Simulation summary

Task: estimate the PET-OMat-S (machine-learned potential) result for triclinic Rh2FeS4 [P-1, triclinic].
Answer: E_form -0.40 eV atom⁻¹

Task: estimate the rev-vdW-DF2 result for Nb2P [Pnma] (remark: doubtful: it includes the strain energy of another functional's geometry).
Answer: E_form -0.78 eV atom⁻¹

Q: What does r²SCAN give for trigonal NiCo [P-3m1, trigonal]?
A: The E_form is -0.02 eV atom⁻¹.

Task: estimate the HSE06 result for monoclinic Al4Ga2InSc3Sb10 [C2, monoclinic].
Answer: E_form -0.34 eV atom⁻¹

Task: estimate the PBEsol result for trigonal AgPtF6 [P-31c, trigonal].
Answer: E_form -1.26 eV atom⁻¹

Task: estimate the PBEsol result for Pb3CdS4 [P4/mmm].
Answer: E_form -0.53 eV atom⁻¹

Task: estimate the PBEsol result for rhombohedral MoV2Si5C8 [R3m, rhombohedral].
Answer: E_form 0.05 eV atom⁻¹

Task: estimate the LDA result for monoclinic Al3P2As [C2/m, monoclinic] (ordered C2/m structure) (remark: doubtful: it includes the strain energy of another functional's geometry).
Answer: E_form -0.35 eV atom⁻¹

Task: estimate the r²SCAN result for HfNi6Zn [P-6m2].
Answer: E_form -0.24 eV atom⁻¹

Q: What does PBEsol give for monoclinic CrMg2N3 [C2/c, monoclinic]?
A: The E_form is -0.73 eV atom⁻¹.

Task: estimate the PBEsol result for La2Ru2Al2C [C2/m].
Answer: E_form -0.44 eV atom⁻¹

Q: What does PET-OMat-S (machine-learned potential) give for LuNiIn2 [Cmcm]?
A: The E_form is -0.41 eV atom⁻¹.

Task: estimate the r2SCAN+SOC result for tetragonal Al3Zn4Rh4Ir4Ge [P-42m, tetragonal] (remark: doubtful: it includes the strain energy of another functional's geometry).
Answer: E_form -0.68 eV atom⁻¹

Q: What does PBEsol give for monoclinic Pd2Co3V [C2/m, monoclinic] (remark: doubtful)?
A: The E_form is -0.04 eV atom⁻¹.

Q: What does vdW-DF3-opt1 give for rhombohedral ZnMgSeTe [R3m, rhombohedral]?
A: The E_form is -0.71 eV atom⁻¹.

Task: estimate the BLYP result for Ga4AlB3N8 [Pmm2] (remark: doubtful: it includes the strain energy of another functional's geometry).
Answer: E_form -0.47 eV atom⁻¹